{"compound": "tungsten (W)", "space_group": "Im-3m, No. 229", "system": "Os_W at a ⟨100⟩-type edge dislocation, b = ⟨100⟩, line direction ⟨011⟩, slip plane (011), defect spacing of 8.9 Å along the line", "method": "PBEsol", "nearest-neighbor distance of Os at the dislocation core [Å]": 2.54, "q_Löwdin(Os) at the dislocation core [e]": 0.22, "lowest-energy site to core center distance [Å]": 1.7, "Voronoi excess volume of its most favourable core site before segregation [%]": -5.7}